Computed values

[r2SCAN (on a learned potential's structures, which DFT didn't relax again where its forces were small, with any size correction from that potential's own relaxations)] scheelite-type lanthanum arsenate, ion: H, by: interstitial, directions: 1: lowest energy barrier for long-range migration of interstitial H = 0.29 eV
[r2SCAN (on a learned potential's structures, which DFT didn't relax again where its forces were small, with any size correction from that potential's own relaxations)] orthorhombic TiLu2O5 (Cmcm) (remark: here with no correction for the supercell's size): lowest energy barrier for long-range migration of interstitial H = 0.55 eV
[r2SCAN+U (on a learned potential's structures, which DFT didn't relax again where its forces were small, with any size correction from that potential's own relaxations)] monoclinic MoWO6 (P21/m), ion: H, by: interstitial, directions: 1 (remark: here with no correction for the supercell's size): lowest energy barrier for long-range migration of interstitial H = 0.1 eV
[r2SCAN+U (on a learned potential's structures, which DFT didn't relax again where its forces were small, with any size correction from that potential's own relaxations)] orthorhombic manganese molybdate (Cmcm), ion: H, by: interstitial, directions: 1: lowest energy barrier for long-range migration of interstitial H = 0.08 eV